Simulation summary

* Hf2Pd2In [P4/mbm, #127], r2SCAN-relaxed structure: r²SCAN ρλ along the a axis at constant λ 33.0 ×10⁻¹⁶ Ω m², ρ₀λ product along c (constant mean free path approximation) 8.16 ×10⁻¹⁶ Ω m², resistivity scaling figure of merit ρλ (constant-λ approximation, from orientation-averaged σ) 16.4 ×10⁻¹⁶ Ω m²
* CaCo2Si2 [I4/mmm, #139]: GGA-PBEsol (remark: not checked against measurements) ρλ along the a axis at constant λ 17.1 ×10⁻¹⁶ Ω m², ρ₀λ product along c (constant mean free path approximation) 11.8 ×10⁻¹⁶ Ω m², orientation-averaged ρ₀λ figure of merit in the constant-mean-free-path approximation 14.9 ×10⁻¹⁶ Ω m²
* CsCl-type LaZn [Pm-3m], r2SCAN structure: HSE (remark: the lattice has imaginary phonons at 295 K in one or more functionals) resistivity–mean free path product, constant-λ approximation 12.6 ×10⁻¹⁶ Ω m²
* stage-1 rubidium graphite, r2SCAN-optimized geometry with lattice parameters a < b < c: r2SCAN+SOC ρλ along the a axis at constant λ 15.3 ×10⁻¹⁶ Ω m², resistivity–mean free path product for transport along b, constant-λ approximation 15.3 ×10⁻¹⁶ Ω m², ρ₀λ product along c (constant mean free path approximation) 181 ×10⁻¹⁶ Ω m², resistivity scaling figure of merit ρλ (constant-λ approximation, from orientation-averaged σ) 22.0 ×10⁻¹⁶ Ω m²
* dihafnium silicide [I4/mcm, #140]: GGA-PBEsol (remark: not checked against measurements) ρλ along the a axis at constant λ 28.8 ×10⁻¹⁶ Ω m², ρ₀λ product along c (constant mean free path approximation) 11.0 ×10⁻¹⁶ Ω m², orientation-averaged ρ₀λ figure of merit in the constant-mean-free-path approximation 18.7 ×10⁻¹⁶ Ω m²
* HfNi2Si2 [I4/mmm, #139]: r²SCAN (remark: not checked against measurements) ρλ along the a axis at constant λ 11.9 ×10⁻¹⁶ Ω m², ρ₀λ product along c (constant mean free path approximation) 7.13 ×10⁻¹⁶ Ω m², orientation-averaged ρ₀λ figure of merit in the constant-mean-free-path approximation 9.71 ×10⁻¹⁶ Ω m²
* Al6Re [Cmcm]: LAK (remark: not checked against measurements) ρλ along the a axis at constant λ 50.4 ×10⁻¹⁶ Ω m², resistivity–mean free path product for transport along b, constant-λ approximation 26.5 ×10⁻¹⁶ Ω m², ρ₀λ product along c (constant mean free path approximation) 21.7 ×10⁻¹⁶ Ω m², orientation-averaged ρ₀λ figure of merit in the constant-mean-free-path approximation 28.9 ×10⁻¹⁶ Ω m²
* Mg2Ru5B4 [Pbam, #55], at the r2SCAN equilibrium geometry, lattice constants ordered c < a < b: GGA-PBEsol ρλ along the a axis at constant λ 30.7 ×10⁻¹⁶ Ω m², resistivity–mean free path product for transport along b, constant-λ approximation 19.1 ×10⁻¹⁶ Ω m², ρ₀λ product along c (constant mean free path approximation) 11.3 ×10⁻¹⁶ Ω m², resistivity scaling figure of merit ρλ (constant-λ approximation, from orientation-averaged σ) 17.3 ×10⁻¹⁶ Ω m²
* BaNb4O6 [P4/mmm, #123], r2SCAN-relaxed structure: LAK ρλ along the a axis at constant λ 24.0 ×10⁻¹⁶ Ω m², ρ₀λ product along c (constant mean free path approximation) 28.0 ×10⁻¹⁶ Ω m², resistivity scaling figure of merit ρλ (constant-λ approximation, from orientation-averaged σ) 25.2 ×10⁻¹⁶ Ω m²
* β-RhBi2, r2SCAN-optimized geometry with lattice parameters a < b < c: HSE (remark: without dispersion, so weakly bound layers or chains may lie too far apart) resistivity scaling figure of merit ρλ (constant-λ approximation, from orientation-averaged σ) 86.7 ×10⁻¹⁶ Ω m²
* MgCu4In [F-43m, #216], r2SCAN-relaxed structure: LAK resistivity–mean free path product, constant-λ approximation 8.54 ×10⁻¹⁶ Ω m²
* LiSnS2 [R-3m, #166], r2SCAN-relaxed structure: r2SCAN+SOC (remark: the lattice has imaginary phonons at 295 K in one or more functionals) ρλ along the a axis at constant λ 19.1 ×10⁻¹⁶ Ω m², ρ₀λ product along c (constant mean free path approximation) 23.6 ×10⁻¹⁶ Ω m², resistivity scaling figure of merit ρλ (constant-λ approximation, from orientation-averaged σ) 20.4 ×10⁻¹⁶ Ω m²